{"formula": "CHCCHCHCHCCH/Rh(100)", "xc": "RPBE//rev-vdW-DF2", "remark": "the same calculation in rev-vdW-DF2 missed its lab check", "formation energy with CH4(g) and H2(g) as reference states [eV]": 7.89}